Computed values

* ordered Cd0.25Zn0.75S (I-42m), temperature: 300: Boltzmann equation in PET-MAD, on a structure that the potential relaxed and DFT didn't off-diagonal share of the lattice thermal conductivity at 300 K in an MLIP-based BTE calculation 0.96 %, four-phonon scattering rate normalized to the total rate for heat-carrying phonons at 300 K (BTE with MLP force constants) 17.1 %, κ-weighted median phonon MFP (MLIP, BTE, 300 K) 231.4 nm, lattice thermal conductivity along the a axis at 300 K from the Boltzmann transport equation with a machine learning interatomic potential 13.86 W/(m K), BTE-calculated LTC along the b axis at 300 K using a machine-learning force field (MLFF) 13.86 W/(m K), lattice thermal conductivity along [001] at 300 K obtained by solving the BTE with MLIP force constants 12.24 W/(m K)
* HgNi2O3 (R-3m), temperature: 300: Boltzmann equation in PET-OMat, on a structure that the potential relaxed and DFT didn't off-diagonal share of the lattice thermal conductivity at 300 K in an MLIP-based BTE calculation 1.20 %, four-phonon scattering rate normalized to the total rate for heat-carrying phonons at 300 K (BTE with MLP force constants) 7.6 %, κ-weighted median phonon MFP (MLIP, BTE, 300 K) 53.2 nm, lattice thermal conductivity along the a axis at 300 K from the Boltzmann transport equation with a machine learning interatomic potential 11.94 W/(m K), BTE-calculated LTC along the b axis at 300 K using a machine-learning force field (MLFF) 11.94 W/(m K), lattice thermal conductivity along [001] at 300 K obtained by solving the BTE with MLIP force constants 15.60 W/(m K)
* Ba3Hf2O7 (I4/mmm), temperature: 300: Boltzmann equation in PET-MAD, on a structure that the potential relaxed and DFT didn't off-diagonal share of the lattice thermal conductivity at 300 K in an MLIP-based BTE calculation 8.93 %, four-phonon scattering rate normalized to the total rate for heat-carrying phonons at 300 K (BTE with MLP force constants) 9.4 %, κ-weighted median phonon MFP (MLIP, BTE, 300 K) 13.5 nm, lattice thermal conductivity along the a axis at 300 K from the Boltzmann transport equation with a machine learning interatomic potential 5.57 W/(m K), BTE-calculated LTC along the b axis at 300 K using a machine-learning force field (MLFF) 5.57 W/(m K), lattice thermal conductivity along [001] at 300 K obtained by solving the BTE with MLIP force constants 2.95 W/(m K)
* KInSb4 (Pnma), temperature: 300: Boltzmann equation in PET-MAD, on a structure that the potential relaxed and DFT didn't off-diagonal share of the lattice thermal conductivity at 300 K in an MLIP-based BTE calculation 6.79 %, four-phonon scattering rate normalized to the total rate for heat-carrying phonons at 300 K (BTE with MLP force constants) 13.6 %, κ-weighted median phonon MFP (MLIP, BTE, 300 K) 14.6 nm, lattice thermal conductivity along the a axis at 300 K from the Boltzmann transport equation with a machine learning interatomic potential 0.58 W/(m K), BTE-calculated LTC along the b axis at 300 K using a machine-learning force field (MLFF) 2.19 W/(m K), lattice thermal conductivity along [001] at 300 K obtained by solving the BTE with MLIP force constants 0.48 W/(m K)
* BeGa2O4 (P21/m), temperature: 300: Boltzmann equation in PET-MAD, on a structure that the potential relaxed and DFT didn't off-diagonal share of the lattice thermal conductivity at 300 K in an MLIP-based BTE calculation 1.39 %, four-phonon scattering rate normalized to the total rate for heat-carrying phonons at 300 K (BTE with MLP force constants) 8.4 %, κ-weighted median phonon MFP (MLIP, BTE, 300 K) 36.4 nm, lattice thermal conductivity along the a axis at 300 K from the Boltzmann transport equation with a machine learning interatomic potential 13.71 W/(m K), BTE-calculated LTC along the b axis at 300 K using a machine-learning force field (MLFF) 32.15 W/(m K), lattice thermal conductivity along [001] at 300 K obtained by solving the BTE with MLIP force constants 12.44 W/(m K)
* LiLuFeH6 (P63mc), temperature: 300: Boltzmann equation in PET-MAD, on a structure that the potential relaxed and DFT didn't off-diagonal share of the lattice thermal conductivity at 300 K in an MLIP-based BTE calculation 2.00 %, four-phonon scattering rate normalized to the total rate for heat-carrying phonons at 300 K (BTE with MLP force constants) 7.0 %, κ-weighted median phonon MFP (MLIP, BTE, 300 K) 51.5 nm, lattice thermal conductivity along the a axis at 300 K from the Boltzmann transport equation with a machine learning interatomic potential 8.02 W/(m K), BTE-calculated LTC along the b axis at 300 K using a machine-learning force field (MLFF) 8.02 W/(m K), lattice thermal conductivity along [001] at 300 K obtained by solving the BTE with MLIP force constants 8.43 W/(m K)
* Ag3Cu3Cd3Sb4S12 (R3), temperature: 300: Boltzmann equation in PET-MAD, on a structure that the potential relaxed and DFT didn't off-diagonal share of the lattice thermal conductivity at 300 K in an MLIP-based BTE calculation 37.11 %, four-phonon scattering rate normalized to the total rate for heat-carrying phonons at 300 K (BTE with MLP force constants) 22.8 %, κ-weighted median phonon MFP (MLIP, BTE, 300 K) 17.2 nm, lattice thermal conductivity along the a axis at 300 K from the Boltzmann transport equation with a machine learning interatomic potential 0.48 W/(m K), BTE-calculated LTC along the b axis at 300 K using a machine-learning force field (MLFF) 0.48 W/(m K), lattice thermal conductivity along [001] at 300 K obtained by solving the BTE with MLIP force constants 0.52 W/(m K)
* Sc10C3Se9 (C2/m), temperature: 300: Boltzmann equation in PET-MAD, on a structure that the potential relaxed and DFT didn't off-diagonal share of the lattice thermal conductivity at 300 K in an MLIP-based BTE calculation 11.07 %, four-phonon scattering rate normalized to the total rate for heat-carrying phonons at 300 K (BTE with MLP force constants) 4.9 %, κ-weighted median phonon MFP (MLIP, BTE, 300 K) 32.1 nm, lattice thermal conductivity along the a axis at 300 K from the Boltzmann transport equation with a machine learning interatomic potential 3.54 W/(m K), BTE-calculated LTC along the b axis at 300 K using a machine-learning force field (MLFF) 3.10 W/(m K), lattice thermal conductivity along [001] at 300 K obtained by solving the BTE with MLIP force constants 3.75 W/(m K)
* AgLa9Si6O26 (P3), temperature: 300: Boltzmann equation in PET-MAD, on a structure that the potential relaxed and DFT didn't off-diagonal share of the lattice thermal conductivity at 300 K in an MLIP-based BTE calculation 49.49 %, four-phonon scattering rate normalized to the total rate for heat-carrying phonons at 300 K (BTE with MLP force constants) 13.8 %, κ-weighted median phonon MFP (MLIP, BTE, 300 K) 9.4 nm, lattice thermal conductivity along the a axis at 300 K from the Boltzmann transport equation with a machine learning interatomic potential 0.95 W/(m K), BTE-calculated LTC along the b axis at 300 K using a machine-learning force field (MLFF) 0.95 W/(m K), lattice thermal conductivity along [001] at 300 K obtained by solving the BTE with MLIP force constants 1.25 W/(m K)
* ordered MgSe0.5S0.5 (P3m1), temperature: 300: Boltzmann equation in PET-MAD, on a structure that the potential relaxed and DFT didn't off-diagonal share of the lattice thermal conductivity at 300 K in an MLIP-based BTE calculation 0.28 %, four-phonon scattering rate normalized to the total rate for heat-carrying phonons at 300 K (BTE with MLP force constants) 11.8 %, κ-weighted median phonon MFP (MLIP, BTE, 300 K) 69.9 nm, lattice thermal conductivity along the a axis at 300 K from the Boltzmann transport equation with a machine learning interatomic potential 21.03 W/(m K), BTE-calculated LTC along the b axis at 300 K using a machine-learning force field (MLFF) 21.03 W/(m K), lattice thermal conductivity along [001] at 300 K obtained by solving the BTE with MLIP force constants 14.89 W/(m K)
* Tb4Ga2O9 (P21/c), temperature: 300: Boltzmann equation in PET-OMat, on a structure that the potential relaxed and DFT didn't off-diagonal share of the lattice thermal conductivity at 300 K in an MLIP-based BTE calculation 37.00 %, four-phonon scattering rate normalized to the total rate for heat-carrying phonons at 300 K (BTE with MLP force constants) 10.0 %, κ-weighted median phonon MFP (MLIP, BTE, 300 K) 25.4 nm, lattice thermal conductivity along the a axis at 300 K from the Boltzmann transport equation with a machine learning interatomic potential 1.73 W/(m K), BTE-calculated LTC along the b axis at 300 K using a machine-learning force field (MLFF) 1.24 W/(m K), lattice thermal conductivity along [001] at 300 K obtained by solving the BTE with MLIP force constants 1.28 W/(m K)
* HfSnO4 (Cmmm), temperature: 300, grain: 20: Boltzmann equation in PET-MAD, on a structure that the potential relaxed and DFT didn't off-diagonal share of the lattice thermal conductivity at 300 K in an MLIP-based BTE calculation 1.00 %, four-phonon scattering rate normalized to the total rate for heat-carrying phonons at 300 K (BTE with MLP force constants) 4.0 %, κ-weighted median phonon MFP (MLIP, BTE, 300 K) 69.9 nm, lattice thermal conductivity along the a axis at 300 K from the Boltzmann transport equation with a machine learning interatomic potential 24.69 W/(m K), BTE-calculated LTC along the b axis at 300 K using a machine-learning force field (MLFF) 26.56 W/(m K), lattice thermal conductivity along [001] at 300 K obtained by solving the BTE with MLIP force constants 44.49 W/(m K)
* MgMnF4 (Cmmm), temperature: 300: Boltzmann equation in PET-OMat, on a structure that the potential relaxed and DFT didn't off-diagonal share of the lattice thermal conductivity at 300 K in an MLIP-based BTE calculation 3.79 %, four-phonon scattering rate normalized to the total rate for heat-carrying phonons at 300 K (BTE with MLP force constants) 10.1 %, κ-weighted median phonon MFP (MLIP, BTE, 300 K) 14.4 nm, lattice thermal conductivity along the a axis at 300 K from the Boltzmann transport equation with a machine learning interatomic potential 7.31 W/(m K), BTE-calculated LTC along the b axis at 300 K using a machine-learning force field (MLFF) 8.66 W/(m K), lattice thermal conductivity along [001] at 300 K obtained by solving the BTE with MLIP force constants 12.93 W/(m K)
* CsRbLa2Si2O8 (P21), temperature: 300: Boltzmann equation in PET-MAD, on a structure that the potential relaxed and DFT didn't off-diagonal share of the lattice thermal conductivity at 300 K in an MLIP-based BTE calculation 26.00 %, four-phonon scattering rate normalized to the total rate for heat-carrying phonons at 300 K (BTE with MLP force constants) 6.0 %, κ-weighted median phonon MFP (MLIP, BTE, 300 K) 8.3 nm, lattice thermal conductivity along the a axis at 300 K from the Boltzmann transport equation with a machine learning interatomic potential 1.30 W/(m K), BTE-calculated LTC along the b axis at 300 K using a machine-learning force field (MLFF) 1.50 W/(m K), lattice thermal conductivity along [001] at 300 K obtained by solving the BTE with MLIP force constants 1.04 W/(m K)
* RuTe2 (Pnnm), temperature: 300, grain: 50: Boltzmann equation in PET-MAD, on a structure that the potential relaxed and DFT didn't off-diagonal share of the lattice thermal conductivity at 300 K in an MLIP-based BTE calculation 0.29 %, four-phonon scattering rate normalized to the total rate for heat-carrying phonons at 300 K (BTE with MLP force constants) 6.6 %, κ-weighted median phonon MFP (MLIP, BTE, 300 K) 54.9 nm, lattice thermal conductivity along the a axis at 300 K from the Boltzmann transport equation with a machine learning interatomic potential 17.74 W/(m K), BTE-calculated LTC along the b axis at 300 K using a machine-learning force field (MLFF) 18.00 W/(m K), lattice thermal conductivity along [001] at 300 K obtained by solving the BTE with MLIP force constants 21.75 W/(m K)
* CdGeAs2 (I-42d), temperature: 300, grain: 50: Boltzmann equation in PET-MAD, on a structure that the potential relaxed and DFT didn't off-diagonal share of the lattice thermal conductivity at 300 K in an MLIP-based BTE calculation 1.56 %, four-phonon scattering rate normalized to the total rate for heat-carrying phonons at 300 K (BTE with MLP force constants) 12.2 %, κ-weighted median phonon MFP (MLIP, BTE, 300 K) 255.6 nm, lattice thermal conductivity along the a axis at 300 K from the Boltzmann transport equation with a machine learning interatomic potential 8.14 W/(m K), BTE-calculated LTC along the b axis at 300 K using a machine-learning force field (MLFF) 8.14 W/(m K), lattice thermal conductivity along [001] at 300 K obtained by solving the BTE with MLIP force constants 8.34 W/(m K) [measured: thermal conductivity 4.18 W/(m K) (single crystal, in the basal plane), thermal conductivity 4.18 W/(m K)]
* CuInTe2 (P-4m2), temperature: 300: Boltzmann equation in PET-MAD, on a structure that the potential relaxed and DFT didn't off-diagonal share of the lattice thermal conductivity at 300 K in an MLIP-based BTE calculation 0.45 %, four-phonon scattering rate normalized to the total rate for heat-carrying phonons at 300 K (BTE with MLP force constants) 20.7 %, κ-weighted median phonon MFP (MLIP, BTE, 300 K) 122.5 nm, lattice thermal conductivity along the a axis at 300 K from the Boltzmann transport equation with a machine learning interatomic potential 10.32 W/(m K), BTE-calculated LTC along the b axis at 300 K using a machine-learning force field (MLFF) 10.32 W/(m K), lattice thermal conductivity along [001] at 300 K obtained by solving the BTE with MLIP force constants 8.49 W/(m K) [measured: CuInTe2 (chalcopyrite, I-42d): thermal conductivity 4.9 W/(m K) (300 K)]
* CaIn2N2 (R-3m), temperature: 300, grain: 20: Boltzmann equation in PET-MAD, on a structure that the potential relaxed and DFT didn't off-diagonal share of the lattice thermal conductivity at 300 K in an MLIP-based BTE calculation 1.00 %, four-phonon scattering rate normalized to the total rate for heat-carrying phonons at 300 K (BTE with MLP force constants) 4.0 %, κ-weighted median phonon MFP (MLIP, BTE, 300 K) 39.0 nm, lattice thermal conductivity along the a axis at 300 K from the Boltzmann transport equation with a machine learning interatomic potential 13.51 W/(m K), BTE-calculated LTC along the b axis at 300 K using a machine-learning force field (MLFF) 13.51 W/(m K), lattice thermal conductivity along [001] at 300 K obtained by solving the BTE with MLIP force constants 9.86 W/(m K)
* CuVO2 (R-3m), temperature: 300, grain: 50: Boltzmann equation in PET-OMat, on a structure that the potential relaxed and DFT didn't off-diagonal share of the lattice thermal conductivity at 300 K in an MLIP-based BTE calculation 1.15 %, four-phonon scattering rate normalized to the total rate for heat-carrying phonons at 300 K (BTE with MLP force constants) 19.1 %, κ-weighted median phonon MFP (MLIP, BTE, 300 K) 17.2 nm, lattice thermal conductivity along the a axis at 300 K from the Boltzmann transport equation with a machine learning interatomic potential 13.14 W/(m K), BTE-calculated LTC along the b axis at 300 K using a machine-learning force field (MLFF) 13.14 W/(m K), lattice thermal conductivity along [001] at 300 K obtained by solving the BTE with MLIP force constants 23.35 W/(m K)
* Ga2Se5 (C2), temperature: 300: Boltzmann equation in PET-MAD, on a structure that the potential relaxed and DFT didn't off-diagonal share of the lattice thermal conductivity at 300 K in an MLIP-based BTE calculation 2.02 %, four-phonon scattering rate normalized to the total rate for heat-carrying phonons at 300 K (BTE with MLP force constants) 8.3 %, κ-weighted median phonon MFP (MLIP, BTE, 300 K) 24.5 nm, lattice thermal conductivity along the a axis at 300 K from the Boltzmann transport equation with a machine learning interatomic potential 0.38 W/(m K), BTE-calculated LTC along the b axis at 300 K using a machine-learning force field (MLFF) 7.48 W/(m K), lattice thermal conductivity along [001] at 300 K obtained by solving the BTE with MLIP force constants 1.19 W/(m K)
* ordered Cd0.5Zn0.5SiP2 (I-4), temperature: 300: Boltzmann equation in PET-MAD, on a structure that the potential relaxed and DFT didn't off-diagonal share of the lattice thermal conductivity at 300 K in an MLIP-based BTE calculation 0.78 %, four-phonon scattering rate normalized to the total rate for heat-carrying phonons at 300 K (BTE with MLP force constants) 7.7 %, κ-weighted median phonon MFP (MLIP, BTE, 300 K) 283.6 nm, lattice thermal conductivity along the a axis at 300 K from the Boltzmann transport equation with a machine learning interatomic potential 13.18 W/(m K), BTE-calculated LTC along the b axis at 300 K using a machine-learning force field (MLFF) 13.18 W/(m K), lattice thermal conductivity along [001] at 300 K obtained by solving the BTE with MLIP force constants 12.07 W/(m K)
* ZnBe3Te4 (P-43m), temperature: 300: Boltzmann equation in PET-MAD, on a structure that the potential relaxed and DFT didn't off-diagonal share of the lattice thermal conductivity at 300 K in an MLIP-based BTE calculation 0.81 %, four-phonon scattering rate normalized to the total rate for heat-carrying phonons at 300 K (BTE with MLP force constants) 8.3 %, κ-weighted median phonon MFP (MLIP, BTE, 300 K) 201.2 nm, lattice thermal conductivity along the a axis at 300 K from the Boltzmann transport equation with a machine learning interatomic potential 26.77 W/(m K), BTE-calculated LTC along the b axis at 300 K using a machine-learning force field (MLFF) 26.77 W/(m K), lattice thermal conductivity along [001] at 300 K obtained by solving the BTE with MLIP force constants 26.77 W/(m K)
* ZnMnF6 (R-3), temperature: 300: Boltzmann equation in PET-OMat, on a structure that the potential relaxed and DFT didn't off-diagonal share of the lattice thermal conductivity at 300 K in an MLIP-based BTE calculation 6.87 %, four-phonon scattering rate normalized to the total rate for heat-carrying phonons at 300 K (BTE with MLP force constants) 12.8 %, κ-weighted median phonon MFP (MLIP, BTE, 300 K) 18.2 nm, lattice thermal conductivity along the a axis at 300 K from the Boltzmann transport equation with a machine learning interatomic potential 3.56 W/(m K), BTE-calculated LTC along the b axis at 300 K using a machine-learning force field (MLFF) 3.56 W/(m K), lattice thermal conductivity along [001] at 300 K obtained by solving the BTE with MLIP force constants 4.99 W/(m K)
* OsP2 (Pnnm), temperature: 300: Boltzmann equation in PET-MAD, on a structure that the potential relaxed and DFT didn't off-diagonal share of the lattice thermal conductivity at 300 K in an MLIP-based BTE calculation 0.20 %, four-phonon scattering rate normalized to the total rate for heat-carrying phonons at 300 K (BTE with MLP force constants) 2.2 %, κ-weighted median phonon MFP (MLIP, BTE, 300 K) 176.2 nm, lattice thermal conductivity along the a axis at 300 K from the Boltzmann transport equation with a machine learning interatomic potential 36.39 W/(m K), BTE-calculated LTC along the b axis at 300 K using a machine-learning force field (MLFF) 37.64 W/(m K), lattice thermal conductivity along [001] at 300 K obtained by solving the BTE with MLIP force constants 35.46 W/(m K)